{"compound": "Y4SnSb3", "space_group": "Pm-3m", "method": "r²SCAN+rVV10", "σ_abs/V for a small spherical nanoparticle in water at λ = 400–700 nm [μm²/μm³]": 14, "σ_abs/V for a small spherical nanoparticle in water at λ = 700–1350 nm [μm²/μm³]": 9.8}
{"compound": "Pd5Sb", "space_group": "C2/m", "method": "r2SCAN meta-GGA", "σ_abs/V for a small spherical nanoparticle in water at λ = 400–700 nm [μm²/μm³]": 20, "σ_abs/V for a small spherical nanoparticle in water at λ = 700–1350 nm [μm²/μm³]": 4.3}
{"compound": "La4Bi4O3S8F", "space_group": "I-42m", "method": "r²SCAN+rVV10", "σ_abs/V for a small spherical nanoparticle in water at λ = 400–700 nm [μm²/μm³]": 11, "σ_abs/V for a small spherical nanoparticle in water at λ = 700–1350 nm [μm²/μm³]": 8.3}
{"compound": "La4SbAs2S", "space_group": "Imma", "method": "r²SCAN+rVV10", "σ_abs/V for a small spherical nanoparticle in water at λ = 400–700 nm [μm²/μm³]": 10, "σ_abs/V for a small spherical nanoparticle in water at λ = 700–1350 nm [μm²/μm³]": 4.9}
{"compound": "Y3MgAg3In2", "space_group": "Amm2", "method": "r2SCAN meta-GGA", "σ_abs/V for a small spherical nanoparticle in water at λ = 400–700 nm [μm²/μm³]": 20, "σ_abs/V for a small spherical nanoparticle in water at λ = 700–1350 nm [μm²/μm³]": 5.9}
{"compound": "LaYNi2B2N2", "space_group": "P4mm", "method": "r2SCAN meta-GGA", "σ_abs/V for a small spherical nanoparticle in water at λ = 400–700 nm [μm²/μm³]": 20, "σ_abs/V for a small spherical nanoparticle in water at λ = 700–1350 nm [μm²/μm³]": 14}
{"compound": "Nb3Pd2", "space_group": "I4/mmm", "method": "r2SCAN meta-GGA", "σ_abs/V for a small spherical nanoparticle in water at λ = 400–700 nm [μm²/μm³]": 13, "σ_abs/V for a small spherical nanoparticle in water at λ = 700–1350 nm [μm²/μm³]": 3.2}
{"compound": "YMgGa", "space_group": "P-62m", "method": "r2SCAN meta-GGA", "σ_abs/V for a small spherical nanoparticle in water at λ = 400–700 nm [μm²/μm³]": 15, "σ_abs/V for a small spherical nanoparticle in water at λ = 700–1350 nm [μm²/μm³]": 3.5}
{"compound": "BaPt2Sb2", "space_group": "C2/m", "method": "r²SCAN+rVV10", "σ_abs/V for a small spherical nanoparticle in water at λ = 400–700 nm [μm²/μm³]": 19, "σ_abs/V for a small spherical nanoparticle in water at λ = 700–1350 nm [μm²/μm³]": 7.3}
{"compound": "Pd2Ag3Au6", "space_group": "C2/m", "method": "r2SCAN meta-GGA", "σ_abs/V for a small spherical nanoparticle in water at λ = 400–700 nm [μm²/μm³]": 26, "σ_abs/V for a small spherical nanoparticle in water at λ = 700–1350 nm [μm²/μm³]": 4.2}
{"compound": "Mg2RhSi2", "space_group": "C2/m", "method": "r2SCAN meta-GGA", "σ_abs/V for a small spherical nanoparticle in water at λ = 400–700 nm [μm²/μm³]": 15, "σ_abs/V for a small spherical nanoparticle in water at λ = 700–1350 nm [μm²/μm³]": 6.3}
{"compound": "Hf2Nb2Pd", "space_group": "I4/mmm", "method": "r2SCAN meta-GGA", "σ_abs/V for a small spherical nanoparticle in water at λ = 400–700 nm [μm²/μm³]": 13, "σ_abs/V for a small spherical nanoparticle in water at λ = 700–1350 nm [μm²/μm³]": 4.5}
{"compound": "PdPt9In2", "space_group": "P4/mmm", "method": "r2SCAN meta-GGA", "σ_abs/V for a small spherical nanoparticle in water at λ = 400–700 nm [μm²/μm³]": 15, "σ_abs/V for a small spherical nanoparticle in water at λ = 700–1350 nm [μm²/μm³]": 3.5}
{"compound": "Sc2PSe", "space_group": "R-3m", "method": "r2SCAN meta-GGA", "σ_abs/V for a small spherical nanoparticle in water at λ = 400–700 nm [μm²/μm³]": 12, "σ_abs/V for a small spherical nanoparticle in water at λ = 700–1350 nm [μm²/μm³]": 15}
{"compound": "La2NiCu3", "space_group": "Pmm2", "method": "r2SCAN meta-GGA", "σ_abs/V for a small spherical nanoparticle in water at λ = 400–700 nm [μm²/μm³]": 19, "σ_abs/V for a small spherical nanoparticle in water at λ = 700–1350 nm [μm²/μm³]": 5.0}
{"compound": "Nb4Ru", "space_group": "C2/m", "method": "r2SCAN meta-GGA", "σ_abs/V for a small spherical nanoparticle in water at λ = 400–700 nm [μm²/μm³]": 12, "σ_abs/V for a small spherical nanoparticle in water at λ = 700–1350 nm [μm²/μm³]": 2.8}